surface reaction MoO2F2_ads → MoOF2_ads + O_ads on Mo(110) with 23.2 × 10¹⁴ cm⁻² of preadsorbed B, supercell area of 1.12 nm²
functional: RPBE//rev-vdW-DF2
transition-state level on the energy profile, with the gas-phase reactant as zero: -0.09 eV

the gas-phase reaction Pb(OEt)2 → Pb(OH)(OEt) + C2H4
functional: transition-state theory on r²SCAN-D4//PBE0-D3(BJ)
remark: not checked against measurements
log10 k∞ (s⁻¹) at 200 °C: -12.7
log10 k∞ (s⁻¹) at 300 °C: -8.1
log10 k∞ (s⁻¹) at 400 °C: -4.8

Li adatom on free-standing monolayer 2H-MoSe2
functional: r²SCAN+rVV10
remark: depends on the cell's size; not checked against measurements
E_f(q = 0), μ_Li = μ(bcc Li): -0.06 eV

H-transfer step from adsorbed CH3C(C)O to the Ru(10-15) surface, CH3C(C)O* → CH2C(C)O* + H*
functional: optB88-vdW//rev-vdW-DF2
remark: not checked against measurements
ΔE of reaction with adsorbates at infinite separation: -0.30 eV

SiN:H (amorphous, H content 20 at.%, model Si44N62H26), one NH3 molecule, static, min.-energy site, 1 cell, d(center–nearest atom) = 2.24 Å in pristine glass, min. contact d(N···Si) = 1.83 Å
functional: r²SCAN+rVV10
remark: the glass is a bond-switching model; bonds of the glass change; for the intact gas, which may also react with the glass
harmonic vibrational frequency of the guest's highest mode with the glass atoms frozen: 3390 1/cm
2nd highest harmonic vibrational wavenumber of the guest in the rigid glass: 3380 1/cm
3rd largest harmonic wavenumber of the guest species with the host immobilized: 3320 1/cm
rigid-host harmonic frequency ω of guest mode 4 (in descending order of frequency): 1590 1/cm
rigid-host harmonic frequency ω of guest mode 5 (in descending order of frequency): 1580 1/cm
rigid-host harmonic frequency ω of guest mode 6 (in descending order of frequency): 1390 1/cm

densified a-SiO2, one H2O molecule
functional: rev-vdW-DF2 on r²SCAN+rVV10 geometries
remark: not checked against measurements; the glass is a bond-switching model; in some cells a lower path may be missing
median permeation barrier over 5 cells (highest point on the lowest-barrier path through the glass, relative to the free gas): 0.87 eV
energy barrier for diffusion along the easiest path through the glass (highest point minus lowest-energy site, median of 5 supercells): 1.36 eV

lone Mo adatom on two epitaxial Pt monolayers strained to the in-plane lattice of the underlying Ir(111)
functional: DFT (PBEsol)
remark: the same calculation in r2SCAN+rVV10 missed its lab check on metal adatoms; functionals disagree on its spin; the added element's arrangement is assumed
energy change on adsorbing an isolated atom on the surface (negative if bound): -4.581 eV

tetragonal titanium aluminide (TiAl) in P4/mmm, isolated [110] nanowire with a diameter of 0.6 nm, made, indices of the four-atom cell, 5 atoms per repeat, as Al3Ti2, 300 K, current along the wire
functional: DFT (r2SCAN)
remark: not checked against measurements; magnetic here, unlike the bulk, perhaps spuriously; another spin state competes
ballistic electrical conductance for a chemical potential shift of -0.2 eV: 1.70 G₀
ballistic electrical conductance for a chemical potential shift of -0.1 eV: 2.43 G₀
ballistic electrical conductance for a chemical potential shift of +0.1 eV: 3.09 G₀
ballistic electrical conductance for a chemical potential shift of +0.2 eV: 3.22 G₀

Cu(hfac)(cod) adsorbed on Al-terminated θ-CuAl2(001), cod: 1,5-cyclooctadiene, hfac: hexafluoroacetylacetonate
functional: r²SCAN+rVV10//rev-vdW-DF2
remark: the same calculation in rev-vdW-DF2 missed its lab check on binding energies; a bond is so stretched that an adsorbate may be little more than its pieces; some starts fell apart, so it may be short-lived
harmonic-oscillator adsorption free energy at 10 Pa, 200 °C: -1.78 eV
harmonic-oscillator adsorption free energy at 10 Pa, 300 °C: -1.46 eV
harmonic-oscillator adsorption free energy at 10 Pa, 400 °C: -1.15 eV

the gas-phase dissociative electron attachment e⁻ + Mo(NMe2)3 → Mo(NMe2)2 + NMe2⁻
functional: B2GP-PLYP-D3(BJ)//ωB97X-D3(BJ)
remark: not checked against measurements
0 K thermochemical limit for the reaction: 2.79 eV

Rh(111)-mediated conversion of Rh(acac)(CO)2* to Rh(CO)2* and acac*, acac: acetylacetonate
functional: harmonic transition-state theory on optB88-vdW//rev-vdW-DF2
remark: the same calculation in rev-vdW-DF2 missed its lab check on barriers; the barrier may be too low, as DFT didn't follow the whole path; DFT didn't follow the whole path
log10 k_f(200 °C) in s⁻¹: 3.1
log10 k_f(300 °C) in s⁻¹: 4.9
log10 k_f(400 °C) in s⁻¹: 6.2
300 °C reverse rate constant per site at unit coverages, log10(k/s⁻¹): 8.4
log10 of the probability of reaction per surface impingement from the gas at 300 °C: 0.0

otherwise adsorbate-free Si(001)(2×1), band of the bend of GeH bonded to three Si (2 modes per cell) at the reacting site before the step Cl* + H* → HCl(g) (at neighbouring atoms of two dimers in one row (Ge-Cl and Ge-H)), 2.4 nm² surface cell
functional: DFT (PBEsol)
remark: not checked against measurements
absolute IR intensity A per cell (E-field perpendicular to the surface): 0.0 km/mol

octafluorocyclobutane adsorbed on TiN(111), with a full layer of O in the places of the next N, coverage 1.08 per nm², intact
functional: r²SCAN+rVV10
remark: not checked against measurements; an idealized termination
E_slab+ads − E_slab − E_ads,free: -0.42 eV

gas-phase reaction PMe2(OtBu) → PMe2 + OtBu
functional: a collision-limit estimate on ωB97M(2)//PBE0-D3(BJ)
remark: not checked against measurements
log10 of an upper bound on the high-pressure rate constant in s⁻¹ at 200 °C: -20.4
log10 of an upper bound on the high-pressure rate constant in s⁻¹ at 300 °C: -13.4
log10 of an upper bound on the high-pressure rate constant in s⁻¹ at 400 °C: -8.5

loss of a C atom from CCCCC* to the Si-terminated Mo3Si(110) surface, leaving CCCC* + C*
functional: rev-vdW-DF2
remark: the barrier may be far too high, as the path may not begin at the reactant's lowest pose
TS bond distance of the cleaving C–C bond: 2.10 Å
magnitude of the TS imaginary frequency with the slab atoms held fixed: 297 1/cm
Bader charge on the adsorbate in the transition state (net): -4.54 e
ZPVE correction to the forward barrier height: -0.08 eV

the gas-phase ion-pair formation e⁻ + MnH(CO) → Mn(CO)⁺ + H⁻ + e⁻
functional: r²SCAN-D4//ωB97X-D3(BJ)
remark: not checked against measurements
0 K thermochemical limit for the reaction: 8.88 eV

reaction CH2CHO(g) + e⁻ → HCO⁺(g) + CH2(g) + 2e⁻, parent molecule: vinoxy radical
functional: PBE0-D3(BJ)//ωB97X-D3(BJ)
remark: not checked against measurements
0 K thermochemical limit for the reaction: 12.70 eV

hydrogen-passivated Si0.5Ge0.5(100)-(2×1) surface with a single H on every dimer atom, reaction PCl3 → PCl2* + Cl* (opening one of the surface's Si-Ge bonds), 10 Pa gas pressure, 1.22 nm² cell
functional: transition-state theory on HSE06-D3(BJ)//r²SCAN+rVV10
remark: r2SCAN+rVV10 missed its lab check on sticking probabilities; a lower path may exist; one random arrangement of the alloy; with estimated vibrations
log10 of the net turnover frequency in s⁻¹ at 150 °C, neglecting competing reactions: -11.4
log10 of the net turnover frequency in s⁻¹ at 250 °C, neglecting competing reactions: -9.2
log10 of the net turnover frequency in s⁻¹ at 350 °C, neglecting competing reactions: -7.8
log10 of the net turnover frequency in s⁻¹ at 450 °C, neglecting competing reactions: -6.7

gas-phase dissociation SnH2(NMe2) → SnH2 + NMe2
functional: CCSD(T)//ωB97X-D3(BJ)
remark: not checked against measurements
D_0: 1.62 eV

Cu(111) with 4.6 Cl per nm² on its terrace, etch step *CuCl + *Cl → CuCl2(g) (the Cu is an adatom, and takes Cl from the terrace), 0.88 nm² cell
functional: rev-vdW-DF2//r²SCAN+rVV10
remark: not checked against measurements; its electronic state is in doubt; the open-shell product is less sure
largest cumulative energy rise from any state to a later one on the reaction and desorption pathway: 3.01 eV

ZrO2 (polar orthorhombic Pca2₁) doped with Zn on 9.38% of the cation sublattice and charge-balanced by vacancies on 4.69% of O sites, fully relaxed, single Zr29Zn3O61 SQS
functional: r²SCAN+rVV10
cell volume normalised by the number of cation sites: 33.81 Å^3
mean anion polar displacement (fluorite reference): 0.250 Å

clean AlN(10-10) surface, surface Al atom (bonded to 3 N, and to O of the adsorbate; level with the adsorbate-free surface's top heavy atom; one of 2 alike) beside reacted HCOOH (split into CHO2 (on Al) and H (on N)), surface coverage 1.08 nm⁻²
functional: HSE06 ΔSCF on r²SCAN+rVV10 geometries
remark: its lab check passed, but had no case like this; other products may be lower
Al 2p3/2 CLS relative to the substrate component: 0.45 eV

isolated Cu adatom on Ni(100)
functional: r²SCAN+rVV10
remark: this method missed its lab check on metal adatoms
energy change on adsorbing an isolated atom on the surface (negative if bound): -3.733 eV

dissociative attachment of a free electron to YCl2Br (gas phase, products YCl2⁻ and Br)
functional: CCSD(T)//ωB97X-D3(BJ)
remark: not checked against measurements
0 K thermochemical limit for the reaction: 3.00 eV

amorphous 2:1:3 indium-gallium-zinc oxide, Zn atom (neighbours O at 1.91, 1.97, 1.97 and 2.07 Å; nearest metal Zn at 2.78 Å; 2.85 Å from the defect) at interstitial H (charge 0; as H on metal; nearest metals Zn at 1.7 Å, In at 2.0 Å, Zn at 2.8 Å, Zn at 2.9 Å and Zn at 3.0 Å)
functional: LAK on r²SCAN geometries
remark: a learned potential made the glass; the structure isn't a minimum in HSE06; the isotropic part lacks core polarization; this form is never the stable one in HSE06
⁶⁷Zn Fermi contact coupling constant: -6.7 MHz
zinc-67 principal hyperfine parameter A of smallest magnitude: -6.4 MHz
principal ⁶⁷Zn hyperfine coupling constant of intermediate magnitude: -6.5 MHz
principal ⁶⁷Zn HFCC (largest in magnitude): -7.2 MHz

single gas-phase pair of neutral Br and Zr atoms, lowest state found, V(r)/(Z_1Z_2e²/4πε_0r)
functional: scalar-relativistic r²SCAN
remark: not checked against measurements; r2SCAN's free Zr atom has a configuration that isn't the lowest in CCSD(T)
screening function at r = 1 Å: 0.00896
screening function at r = 1.1 Å: 0.00659
screening function at r = 1.2 Å: 0.00481
screening function at r = 1.3 Å: 0.00346
screening function at r = 1.4 Å: 0.00243
screening function at r = 1.5 Å: 0.00165

cubic Y2O3 in Ia-3, vacancy of O, net spin 0 μB at charge +2 and 1 μB at charge +1
functional: hybrid DFT (HSE06)
remark: such energies were too low in their lab check
E_em for electron capture at q = +2 (vertical, if radiative): 1.56 eV
vertical photoionization energy for electron emission from charge state +1: 3.63 eV

single gas-phase pair of neutral Cu and Ta atoms, head-on approach along the lowest potential curve found, at the stated c.m. energy
functional: scalar-relativistic Hartree-Fock
remark: not checked against measurements
r_min at 300 eV: 0.857 Å
r_min at 1000 eV: 0.648 Å
r_min at 3000 eV: 0.4736 Å

Cu2O(100) with 5.6 bridging OH per nm² (a model of copper's native oxide), carrying the product of O-H* + RuO4 → O-RuO3(OH)*, reaction RuO3(OH)* + H2 → RuHO3* + H2O, surface cell area 1.43 nm²
functional: HSE06-D3(BJ)//r²SCAN+rVV10
remark: not checked against measurements; a higher saddle may lie on the way; a lower path may exist; a spin crossing wasn't calculated; its electronic state is in doubt; the precursor's own reaction is doubtful
barrier height measured from the adsorbed state: 1.48 eV
ΔE_TS (vs. separated reactants): 1.37 eV

rhombohedral germanium telluride, Se at the Te position (Se_Te), chemical potentials referenced to the elemental phases
functional: r²SCAN+rVV10 with HSE06 band edges
remark: not checked against measurements
formation energy with the Fermi level at midgap: -0.22 eV
stable charge state q at midgap E_F: 0.00 e

gaseous Ir(C2H4)(CO), name: carbonyl(ethylene)iridium
functional: ωB97X-D3(BJ)
minimum Ir–C distance between central atom and ligand: 1.886 Å
longest centre–ligand distance r_max(Ir–C): 2.192 Å
C-Ir-C2H4 angle: 165 degrees

diamond (carbon), migration of the Ge_C–Vac_C pair, path: the lowest for long-range travel, charge -2
functional: hybrid DFT (HSE06)
remark: the same calculation in r2SCAN missed its lab check
activation volume for migration (positive when the barrier increases with pressure): 5.2 Å^3
biaxial strain sensitivity of the activation energy for migration, (001) plane, tension positive, signed minimum over orientations: -459 meV/%
strain derivative of the migration barrier for biaxial strain in the (001) plane (tensile positive), maximum over orientations: 115 meV/%
minimum strain derivative of the migration barrier over orientations, uniaxial stress along [110] (tensile strain positive): -227 meV/%
(∂E_m/∂ε)_max over orientations, uniaxial stress along [110], tension positive: 305 meV/%